Computed values

| Compound | Symmetry | System | Functional | Result |
|---|---|---|---|---|
| Br4 Ge1 Sr4 | No. 215 | - | PBE+D3(BJ) | lowest zone-center optical phonon frequency (negative if imaginary) 35.50 cm-1 |
| Cd1 F4 Sr1 | No. 129 | - | PET-MAD-S 1.6 (machine-learned potential) | lowest zone-center optical phonon frequency (negative if imaginary) 50.00 cm-1 |
| ordered AlP0.25As0.5Sb0.25 | No. 6 | - | PET-OMAD-S (machine-learned potential) | lowest zone-center optical phonon frequency (negative if imaginary) 53.68 cm-1 |
| ordered InSe0.5S0.5 | No. 160 | - | DFT (LDA) | lowest zone-center optical phonon frequency (negative if imaginary) 44.09 cm-1 |
| GeSb2STe3 | Imm2 | - | SevenNet-0 (machine-learned potential) | lowest zone-center optical phonon frequency (negative if imaginary) -128.0 cm-1 |
| CuPt-ordered GaP0.5As0.5 | No. 160 | +1.5% biaxial strain in the (11-20) plane, other dimensions held | GFN1-xTB (tight binding) | lowest zone-center optical phonon frequency (negative if imaginary) 61.18 cm-1 |
| ThBi2 | P4/nmm | at 1 GPa | PET-OMat-S (machine-learned potential) | lowest zone-center optical phonon frequency (negative if imaginary) 38.95 cm-1 |
| Bi1 Na3 Se4 | No. 217 | - | PET-OMAD-S (machine-learned potential) | lowest zone-center optical phonon frequency (negative if imaginary) 50.48 cm-1 |
| AuGaO3 | C2/c | - | SevenNet-0 (machine-learned potential) | lowest zone-center optical phonon frequency (negative if imaginary) -34.87 cm-1 |
| rhombohedral germanium(II) telluride | - | -1.6% biaxial strain in the (10-10) plane | DFT-PBEsol | lowest zone-center optical phonon frequency (negative if imaginary) 67.14 cm-1 |
| sphalerite-type cadmium(II) telluride | - | -1.5% biaxial strain in the (001) plane | DFT (LDA) | lowest zone-center optical phonon frequency (negative if imaginary) 152.7 cm-1 |
| AlB2-type zirconium boride | - | - | PET-MAD-S 1.6 (machine-learned potential) | lowest zone-center optical phonon frequency (negative if imaginary) 422.1 cm-1 |
| Co1 Ti1 | No. 221 | -1.5% biaxial strain in the (001) plane | DFT-PBEsol | lowest zone-center optical phonon frequency (negative if imaginary) 233.3 cm-1 |
| Al2 B2 P1 Sb3 | No. 187 | - | PBE+D3(BJ) | lowest zone-center optical phonon frequency (negative if imaginary) -401.9 cm-1 |
| ordered Hf0.5Zr0.5O2 | No. 115 | -1% uniaxial strain along [001] | DFT-PBEsol | lowest zone-center optical phonon frequency (negative if imaginary) 106.3 cm-1; average electronic part of the relative permittivity 5.389 |
| S1 Sb2 Te2 | No. 160 | +1% biaxial strain in the (0001) plane | PET-MAD-S 1.6+D3(BJ) (machine-learned potential) | lowest zone-center optical phonon frequency (negative if imaginary) 49.78 cm-1 |